First-principles data

- Ca2CuCoN2 in Pmmm, orthorhombic: DFT (r2SCAN) calculated bandgap 0.45 eV